Relaxed structures from a DFT study of these cases:
- solid Ti(C13H21)2H (C13H21 has SMILES Cc1c(C)c(C)[c-](C(C)(C)C)c1C); molecular crystal, an ordered model of a disordered crystal
- gaseous Ti(C13H21)2H (C13H21 has SMILES Cc1c(C)c(C)[c-](C(C)(C)C)c1C); an ordered model of a disordered crystal

They can include metastable forms, forms that only their symmetry keeps from distorting, and reference structures, such as a clean host or a free molecule. Many lattices were held, and may come from another functional.

The crystal (Ti(C13H21)2H, net moment 4 μB), relaxed in rev-vdW-DF2 with the lattice free:
{"group": "P-1", "cell": {"a": 8.666, "b": 16.759, "c": 17.271, "alpha": 65.3, "beta": 87.68, "gamma": 88.12}, "sites": [["C", "2i", 0.0193, 0.2055, 0.6454], ["C", "2i", 0.0229, 0.2986, 0.5722], ["C", "2i", 0.0289, 0.4558, 0.8479], ["C", "2i", 0.0389, 0.3717, 0.9313], ["C", "2i", 0.0404, 0.4782, 0.3595], ["C", "2i", 0.0741, 0.1793, 0.8062], ["C", "2i", 0.0744, 0.5354, 0.8649], ["C", "2i", 0.0757, 0.8548, 0.1462], ["C", "2i", 0.0789, 0.1366, 0.6131], ["C", "2i", 0.1025, 0.4783, 0.6882], ["C", "2i", 0.1106, 0.2214, 0.1663], ["C", "2i", 0.1193, 0.2007, 0.7187], ["C", "2i", 0.1357, 0.4501, 0.7773], ["C", "2i", 0.1428, 0.5328, 0.1748], ["C", "2i", 0.1521, 0.813, 0.3291], ["C", "2i", 0.159, 0.0899, 0.3751], ["C", "2i", 0.1961, 0.7397, 0.6348], ["C", "2i", 0.2042, 0.8601, 0.9247], ["C", "2i", 0.206, 0.1875, 0.8493], ["C", "2i", 0.2138, 0.1636, 0.9431], ["C", "2i", 0.2403, 0.4666, 0.6445], ["C", "2i", 0.2525, 0.2707, 0.3619], ["C", "2i", 0.2552, 0.9309, 0.5952], ["C", "2i", 0.2605, 0.4895, 0.5508], ["C", "2i", 0.2801, 0.2129, 0.15], ["C", "2i", 0.2814, 0.2206, 0.7089], ["C", "2i", 0.2846, 0.0493, 0.1808], ["C", "2i", 0.2961, 0.4233, 0.7864], ["C", "2i", 0.3228, 0.1188, 0.3667], ["C", "2i", 0.3229, 0.9821, 0.8034], ["C", "2i", 0.334, 0.2118, 0.7897], ["C", "2i", 0.3379, 0.3781, 0.0979], ["C", "2i", 0.3421, 0.6849, 0.948], ["C", "2i", 0.3594, 0.4342, 0.7049], ["C", "2i", 0.3596, 0.9042, 0.8887], ["C", "2i", 0.3626, 0.1359, 0.1542], ["C", "2i", 0.3688, 0.2019, 0.3622], ["C", "2i", 0.3716, 0.7222, 0.6391], ["C", "2i", 0.3821, 0.285, 0.1153], ["C", "2i", 0.391, 0.2363, 0.6345], ["C", "2i", 0.394, 0.3974, 0.8636], ["C", "2i", 0.4006, 0.6477, 0.7281], ["C", "2i", 0.4126, 0.8883, 0.6171], ["C", "2i", 0.4173, 0.9399, 0.9511], ["C", "2i", 0.4177, 0.6911, 0.5691], ["C", "2i", 0.4573, 0.0639, 0.3783], ["C", "2i", 0.4592, 0.9691, 0.3932], ["C", "2i", 0.4659, 0.8021, 0.6283], ["C", "2i", 0.4714, 0.7469, 0.9032], ["C", "2i", 0.4733, 0.5711, 0.3185], ["C", "2i", 0.4821, 0.8407, 0.8781], ["C", "2i", 0.4995, 0.211, 0.8117], ["H", "2i", 0.0015, 0.4595, 0.0844], ["H", "2i", 0.0039, 0.6845, 0.0787], ["H", "2i", 0.0079, 0.1393, 0.5603], ["H", "2i", 0.0248, 0.6531, 0.4045], ["H", "2i", 0.0248, 0.4675, 0.4265], ["H", "2i", 0.0349, 0.62, 0.0189], ["H", "2i", 0.0477, 0.6666, 0.2561], ["H", "2i", 0.0507, 0.6984, 0.4798], ["H", "2i", 0.051, 0.2523, 0.1051], ["H", "2i", 0.0563, 0.1577, 0.2031], ["H", "2i", 0.0609, 0.4127, 0.3597], ["H", "2i", 0.063, 0.5972, 0.807], ["H", "2i", 0.0713, 0.0699, 0.6648], ["H", "2i", 0.0718, 0.8578, 0.0815], ["H", "2i", 0.0808, 0.1428, 0.3355], ["H", "2i", 0.0855, 0.2636, 0.2002], ["H", "2i", 0.0952, 0.9224, 0.1391], ["H", "2i", 0.1102, 0.1848, 0.9689], ["H", "2i", 0.1158, 0.0687, 0.4418], ["H", "2i", 0.1221, 0.91, 0.929], ["H", "2i", 0.1384, 0.678, 0.6455], ["H", "2i", 0.1391, 0.3192, 0.5446], ["H", "2i", 0.1451, 0.5168, 0.334], ["H", "2i", 0.1464, 0.0337, 0.3585], ["H", "2i", 0.1499, 0.2708, 0.3261], ["H", "2i", 0.1546, 0.7608, 0.6845], ["H", "2i", 0.1557, 0.4774, 0.5238], ["H", "2i", 0.1562, 0.8342, 0.8822], ["H", "2i", 0.1562, 0.3555, 0.9554], ["H", "2i", 0.162, 0.7897, 0.5721], ["H", "2i", 0.1687, 0.9022, 0.6471], ["H", "2i", 0.1687, 0.4686, 0.227], ["H", "2i", 0.17, 0.8787, 0.2778], ["H", "2i", 0.1766, 0.8143, 0.1765], ["H", "2i", 0.1777, 0.5852, 0.1929], ["H", "2i", 0.1907, 0.0414, 0.2282], ["H", "2i", 0.1945, 0.5302, 0.8853], ["H", "2i", 0.1999, 0.1467, 0.5897], ["H", "2i", 0.2035, 0.7636, 0.3089], ["H", "2i", 0.2106, 0.2572, 0.4276], ["H", "2i", 0.2122, 0.9264, 0.538], ["H", "2i", 0.2129, 0.5373, 0.1185], ["H", "2i", 0.2135, 0.8068, 0.989], ["H", "2i", 0.2144, 0.8091, 0.3851], ["H", "2i", 0.2256, 0.0916, 0.9794], ["H", "2i", 0.2314, 0.0453, 0.1254], ["H", "2i", 0.2321, 0.7046, 0.9152], ["H", "2i", 0.2331, 0.0249, 0.8142], ["H", "2i", 0.245, 0.3803, 0.1423], ["H", "2i", 0.262, 0.0013, 0.5804], ["H", "2i", 0.2803, 0.9575, 0.7582], ["H", "2i", 0.2884, 0.5595, 0.5134], ["H", "2i", 0.2948, 0.4146, 0.0327], ["H", "2i", 0.2972, 0.3377, 0.334], ["H", "2i", 0.3117, 0.8077, 0.7689], ["H", "2i", 0.314, 0.1926, 0.9582], ["H", "2i", 0.3224, 0.6787, 0.0138], ["H", "2i", 0.3285, 0.984, 0.9604], ["H", "2i", 0.3303, 0.5904, 0.7381], ["H", "2i", 0.3345, 0.2604, 0.573], ["H", "2i", 0.351, 0.6326, 0.579], ["H", "2i", 0.3549, 0.4504, 0.5382], ["H", "2i", 0.3565, 0.9528, 0.3674], ["H", "2i", 0.3631, 0.9923, 0.2083], ["H", "2i", 0.3635, 0.6698, 0.7784], ["H", "2i", 0.3693, 0.3319, 0.9145], ["H", "2i", 0.3722, 0.6186, 0.9529], ["H", "2i", 0.3795, 0.4445, 0.8929], ["H", "2i", 0.392, 0.743, 0.5056], ["H", "2i", 0.4035, 0.6135, 0.2645], ["H", "2i", 0.4233, 0.0233, 0.7736], ["H", "2i", 0.4235, 0.5046, 0.344], ["H", "2i", 0.4275, 0.7513, 0.2445], ["H", "2i", 0.435, 0.4155, 0.1045], ["H", "2i", 0.4386, 0.0477, 0.6372], ["H", "2i", 0.4397, 0.886, 0.0136], ["H", "2i", 0.454, 0.1751, 0.6424], ["H", "2i", 0.4542, 0.8572, 0.1611], ["H", "2i", 0.4561, 0.5947, 0.3691], ["H", "2i", 0.4588, 0.3262, 0.4311], ["H", "2i", 0.4616, 0.9254, 0.4619], ["H", "2i", 0.476, 0.0225, 0.0722], ["H", "2i", 0.478, 0.3745, 0.2627], ["H", "2i", 0.4794, 0.2843, 0.629], ["H", "2i", 0.4828, 0.6026, 0.1545], ["H", "2i", 0.485, 0.7625, 0.1405], ["Ti", "2i", 0.1558, 0.3288, 0.7405], ["Ti", "2i", 0.4867, 0.1894, 0.2441]]}

A free molecule (26 C, 43 H and 1 Ti atoms, net moment 1 μB), relaxed in rev-vdW-DF2:
70
pbc="F F F"
H -0.793 -4.548 3
H 0.52 -3.39 3.313
H -1.136 -3.014 3.844
H -2.615 -2.694 0.384
H -3.012 -2.74 2.131
H -2.452 -4.208 1.304
H -0.291 -3.016 -0.408
H -0.261 -4.548 0.52
H 1.054 -3.37 0.702
H -2.954 2.519 -2.085
H -1.614 2.894 -0.978
H -2.308 1.243 -1.031
H -2.186 -0.155 -3.065
H -1.2 0.331 -4.479
H -2.684 1.221 -4.077
H 0.016 2.575 -4.446
H -0.163 3.693 -3.076
H -1.567 3.322 -4.103
H -2.158 2.599 1.535
H -0.56 3.167 2.046
H -1.704 2.535 3.247
H 1.487 1.731 3.899
H 1.602 2.588 2.353
H 2.666 1.205 2.687
H 3.745 0.523 0.592
H 3.21 2.216 0.595
H 4.138 1.579 -0.773
H 2.268 -2.478 -1.285
H 3.355 -1.497 -0.289
H 3.552 -1.519 -2.051
H -3.316 0.863 1.398
H -3.307 -0.766 0.709
H -3.502 -0.534 2.463
H 2.114 -2.443 1.925
H 2.116 -1.647 3.507
H 2.89 -0.865 2.123
H 0.102 3.764 -0.884
H 1.714 3.853 -1.613
H 1.535 3.469 0.107
H 0.864 -2.301 -2.816
H 0.598 -1.18 -4.159
H -0.742 -1.611 -3.069
H -1.23 -0.821 -0.74
C -0.54 -3.476 3.04
C -2.327 -3.115 1.358
C -0.03 -3.47 0.561
C -2.025 2.121 -1.641
C -1.813 0.701 -3.646
C -0.662 2.895 -3.639
C -1.322 2.393 2.219
C 1.646 1.589 2.814
C 3.348 1.331 -0.039
C 2.802 -1.518 -1.239
C -2.974 -0.168 1.565
C 2.02 -1.47 2.42
C 1.094 3.296 -0.886
C 0.329 -1.387 -3.108
C -0.856 -2.806 1.683
C -1.044 1.689 -2.755
C -0.751 1.016 2.037
C 0.607 0.661 2.264
C 2.096 0.934 -0.76
C 1.876 -0.343 -1.36
C -1.482 -0.191 1.763
C 0.732 -0.757 2.117
C 1.072 1.827 -1.211
C 0.739 -0.246 -2.218
C -0.559 -1.304 1.807
C 0.222 1.095 -2.121
Ti 0.01 0.16 0.017

A free molecule (26 C, 43 H and 1 Ti atoms, net moment 1 μB), relaxed in rev-vdW-DF2:
70
pbc="F F F"
H 2.424 1.557 -4.114
H 0.956 0.641 -4.519
H 0.939 1.819 -3.171
H 3.27 0.001 -0.882
H 2.107 1.36 -1.034
H 3.581 1.332 -2.02
H 3.401 -1.753 -2.881
H 3.771 -0.388 -3.959
H 2.396 -1.465 -4.319
H -4.022 2.322 0.657
H -3.667 0.678 1.213
H -2.854 1.314 -0.244
H -1.266 3.319 -0.077
H -0.996 4.09 1.518
H -2.615 4.096 0.797
H -1.762 2.952 3.618
H -2.911 1.595 3.559
H -3.41 3.204 2.98
H -3.034 -2.354 -2.139
H -3.262 -0.858 -1.211
H -2.946 -2.388 -0.371
H -0.727 -4.4 -0.525
H -1.359 -3.427 0.814
H 0.361 -3.862 0.764
H 1.572 -2.485 2.421
H -0.13 -2.796 2.807
H 0.899 -1.925 3.959
H 3.304 0.821 1.505
H 3.076 -0.86 2.016
H 3.03 0.446 3.216
H -1.016 1.243 -3.217
H -1.269 -0.214 -4.209
H -2.396 0.19 -2.904
H 3.231 -1.936 -0.69
H 2.586 -3.414 -1.425
H 2.255 -3.048 0.276
H -1.994 -1.937 2.894
H -2.854 -1.216 1.525
H -2.915 -0.446 3.115
H 2.301 2.638 1.326
H 1.058 3.505 2.234
H 0.885 3.282 0.478
H -0.251 1.403 -0.839
C 1.54 1.056 -3.686
C 2.792 0.69 -1.591
C 2.952 -0.971 -3.506
C -3.221 1.572 0.762
C -1.698 3.496 0.919
C -2.568 2.493 3.024
C -2.681 -1.791 -1.256
C -0.493 -3.555 0.147
C 0.673 -2.053 2.885
C 2.735 0.172 2.186
C -1.334 0.197 -3.186
C 2.353 -2.593 -0.721
C -2.255 -0.982 2.416
C 1.216 2.795 1.404
C 2.016 -0.035 -2.714
C -2.069 2.165 1.598
C -1.202 -1.55 -1.329
C -0.207 -2.325 -0.66
C 0.307 -0.731 2.28
C 1.251 0.296 1.996
C -0.547 -0.649 -2.222
C 1.081 -1.89 -1.112
C -1.009 -0.191 2.114
C 0.52 1.487 1.667
C 0.872 -0.844 -2.086
C -0.893 1.189 1.728
Ti 0.122 -0.086 -0.002
